| Compound | Space group | Theory | Result |
|---|---|---|---|
| orthorhombic Sc₃Hf₂Pt₂Au₃Sn₅ | Imm2, No. 44 | DFT-HSE06 | computed least direct gap 0.70 eV; density 10.44 g/cm³; energy above competing phases 28 meV/atom |
| Ti2O3F2 | C2/c | DFT-HSE06 | computed least direct gap 4.42 eV |